{"compound": "amorphous HfO2 bearing 6.7 fluorine atoms per square nanometer", "system": "surface F atom (bonded to Hf; 1.7 Å below the adsorbate-free surface's top heavy atom) beside intact adsorbed AsH3, adsorbed at an areal density of 0.84/nm²", "method": "r2SCAN ΔSCF on r2SCAN+rVV10 geometries", "remark": "its lab check passed, but had no case like this; one small patch, and a learned potential made the glass; the surface is metastable, as it has a lower form; a bond of the surface opens", "binding energy E_b of the fluorine 1s level with respect to the vacuum level of the surface without adsorbates (calibrated to one measured line) [eV]": 690.34}
{"compound": "bare W(110) surface", "system": "F atom (bonded to 3 W of the surface; one of 2 alike) of reacted SF4 (split into S (on W) and 4 × F (on W)), adsorbed at an areal density of 0.88/nm²", "method": "RPBE ΔSCF on r2SCAN+rVV10 geometries", "remark": "its lab check passed, but had no case like this; other products may be lower", "F 1s core-level binding energy relative to E_F (calibrated against one experimental peak) [eV]": 684.90}
{"compound": "dimerized Si(100) (2×1) with a monolayer of F, one on each dimer atom", "system": "surface F atom (bonded to Zr of the adsorbate; 2.6 Å above the adsorbate-free surface's top heavy atom; one of 2 alike) beside reacted Zr(NMe2)4 (split into C4H12F2N2Zr (with F2 from the slab, with no bond to the surface) and 2 × C2H6N (on Si)), adsorbed at an areal density of 0.85/nm²", "method": "HSE06 ΔSCF on r2SCAN+rVV10 geometries", "remark": "its lab check passed, but had no case like this; other products may be lower", "binding energy E_b of the fluorine 1s level with respect to the vacuum level of the surface without adsorbates (calibrated to one measured line) [eV]": 689.68}